Computed values

Crystal & Case & Functional & Remark & ⁷³Ge principal hyperfine coupling constant of smallest magnitude [MHz] & Germanium-73 hyperfine tensor eigenvalue with the middle absolute value [MHz] & Principal component of A(⁷³Ge) with the largest absolute value [MHz] \\
\hline
hexagonal GeO2 & H_i-Y_Ge complex, charge +1, spin 1/2, about C1 symmetry, nucleus: Ge with 4 O at 1.72 to 1.79 Å, 1.79 Å from the atom with the most spin & hybrid DFT (HSE06) & a lower, rearranged state exists; the isotropic part lacks core polarization & 24.0 & 24.5 & 25.6 \\